First-principles data

ordered In<sub>0.75</sub>Al<sub>0.25</sub>P<sub>0.75</sub>As<sub>0.25</sub> (Cm), +2.4% biaxial strain in (010), no Poisson relaxation by r²SCAN -> hole mass (harmonic mean over directions) 0.184 m_e, energy relative to the unstrained cell 14.42 meV/atom, mean in-plane stress, positive in tension 3.668 GPa
C<sub>7</sub>H<sub>10</sub>O<sub>5</sub> (P1) by LDA (remark: doubtful) -> hole mass (harmonic mean over directions) 6.189 m_e